[r2SCAN+rVV10] monoclinic cesium bismuth selenide (Cs3BiSe4) (space group P21/c): magnetic moment = 0.0 Bohr magnetons per atom
[vdW-DF3-opt2] orthorhombic GeSe: magnetic moment = 0.0 Bohr magnetons per atom
[r2SCAN meta-GGA] Hf6Rh7As3Te4 (space group R3): magnetic moment = 0.0 Bohr magnetons per atom
[r2SCAN meta-GGA] rhombohedral Nb-Ni compound NbNi (space group R-3m) (remark: the magnetic order is undecided): magnetic moment = 0.1 Bohr magnetons per atom